Calculated properties

ordered Hf₀.₅Zr₀.₅O₂ (Pc), Ta_Hf, net spin 0 μB at charge -3 and 1 μB at charge -4 by HSE06 + one-dimensional multiphonon theory (remark: the repulsion is overstated; such values missed their lab check badly, and real capture can be far faster) => direct multiphonon capture cross-section at 300 K (electron capture at charge -3) 1.6e-22 cm², direct multiphonon capture cross-section at 450 K (electron capture at charge -3) 5e-21 cm², direct multiphonon capture coefficient at 300 K (electron capture at charge -3) 1.4e-15 cm³/s, activation energy of the capture cross-section near 300 K (electron capture at charge -3) 0.25 eV